Calculated properties

When rhombohedral Ag$_{3}$AuIn$_{4}$O$_{8}$ (space group R$\bar{3}$m) is calculated with GGA-PBEsol, the elastic stiffness constant C$_{44}$ is 13.68 GPa, the highest Γ-point phonon frequency of the simulation cell is 620.2 cm⁻¹, the excess enthalpy over a mechanical mixture of R$\bar{3}$m AgInO$_{2}$ and R$\bar{3}$m AuInO$_{2}$ is -9.062 meV atom⁻¹, the ν (Hill average) is 0.379, the polycrystalline longitudinal sound velocity is 4.659 km s⁻¹ and the polycrystalline transverse sound velocity is 2.060 km s⁻¹.

We ran EAM (force field) on rhombohedral Pt$_{2}$NiAg (space group R$\bar{3}$m) and found that its elastic stiffness constant C$_{44}$ is 40.60 GPa, its ν (Hill average) is 0.370, its polycrystalline longitudinal sound velocity is 3.995 km s⁻¹, its polycrystalline transverse sound velocity is 1.817 km s⁻¹ and its elastic-constant Debye temperature T$_{D}$ is 252.3 K.

We ran PET-OMat-S (machine-learned potential) on tetragonal Ta$_{8}$Rh (space group I4/mmm) and found that its elastic stiffness constant C$_{44}$ is 56.24 GPa, its highest Γ-point phonon frequency of the simulation cell is 162.2 cm⁻¹, its ν (Hill average) is 0.375, its polycrystalline longitudinal sound velocity is 4.102 km s⁻¹, its polycrystalline transverse sound velocity is 1.835 km s⁻¹ and its elastic-constant Debye temperature T$_{D}$ is 236.4 K.

We ran SevenNet-l3i5 (machine-learned potential) on Mg4ZrAg5 (space group P4/mmm) and found that its elastic stiffness constant C$_{44}$ is 31.16 GPa and its ν (Hill average) is 0.396.